We ran r2SCAN+rVV10 on Cu2Mg2Hg3CdGa2Te10 (C2) and found that its modulus of rigidity is 17 GPa and its Young's modulus (Y) is 45 GPa.
When LiBa$_{3}$CeMgCd$_{4}$As$_{7}$ (R3m) is calculated with DFT-r2SCAN, the modulus of rigidity is 32 GPa and the Young's modulus (Y) is 79 GPa.